According to DFT (r2SCAN), La2CdCu (P4/mmm, No. 123) (cell parameters taken from La2AgCu) has a lowest optical-branch frequency at the BZ center (negative for an imaginary mode) of 76.15 cm⁻¹.
At the N12 level, AgPbSeF (P4/nmm, No. 129) (ε_biax = -0.5% in the (001) plane) shows a calculated band gap of 1.28 eV.
According to optB88-vdW, TiP2O6F2 (P-3m1, No. 164) (remark: doubtful: it relaxed to a cell whose proportions differ from the given one's by over 8%) has a lowest optical-branch frequency at the BZ center (negative for an imaginary mode) of -64.13 cm⁻¹.
At the DFT (LDA) level, Cs4Br2IClF4 (Amm2, No. 38) shows a highest phonon frequency at q = 0 for the cell used in the calculation of 342.0 cm⁻¹.
According to DFT-PBEsol, CrMo2Rh6Pt3 (C2/m) has a formation enthalpy of -0.22 eV per atom.
At the AK13 level, HfPd2O6 (P-31m, No. 162) (remark: doubtful) shows a hole eff. mass (directional harmonic avg.) of 1.585 m0.
According to r2SCAN+rVV10, ZrTe2 (R-3m) (-1% biaxial strain in the (0001) plane) has a DOS within ~0.2 eV of EF of 0.240 states/eV per atom, an average Fermi velocity of 4.643 10⁵ m/s, an E_strained − E_unstrained of 1.868 meV per atom and a mean in-plane normal stress in the tension-positive convention of -0.845 GPa.
At the PET-OMat-S (machine-learned potential) level, Gd2B (R-3m) shows a bulk modulus K of 35 GPa.
According to DFT-PBEsol, Ti2AgAl3 (R-3m, No. 166) has a total magnetic moment per atom of 0.10 μB per atom.
At the EAM (force field) level, TiAg3 (P63/mmc) (-1% biaxial strain in the (0001) plane) shows a lowest optical-branch frequency at the BZ center (negative for an imaginary mode) of 71.77 cm⁻¹.
At the DFT (r2SCAN) level, Hf2GeN4 (I-42d, No. 122) (uniaxially strained by +2.4% along [001]) shows an atomic volume of 12.9 Å³/atom.
At the DD-RSH-CAM level, Cu2HgBrCl2I (P1, No. 1) (ε_biax = +0.8% in the (001) plane) shows a calculated band gap of 2.85 eV.
According to DFT-PBEsol, MnPtNi4 (Cmmm, No. 65) (+1.5% [100] uniaxial strain, lateral dimensions fixed) has a total magnetic moment per atom of 1.02 μB per atom.
According to DFT-PBEsol, CoNi5 (Cmmm, No. 65) (cell parameters taken from CoCu5) has a total magnetic moment per atom of 0.84 μB per atom.
According to DFT (r2SCAN), CaSbO2Cl (P21/m, No. 11) (ε_biax = +1% in the (001) plane) has a low-frequency dielectric constant of 13.7.
According to DFT (r2SCAN), Ga3B2P3Sb2 (R3m, No. 160) (ε_biax = -0.5% in the (0001) plane) (remark: without LO-TO splitting) has a maximum zone-center phonon frequency (no LO-TO splitting) of 678 cm⁻¹.